Calculated properties

polar dissociation of an isolated GeCl3I molecule to GeCl2I⁺ and Cl⁻ by electron impact; CCSD(T)//ωB97X-D3(BJ) (remark: not checked against measurements); thermochemical threshold energy at 0 K: 8.27 eV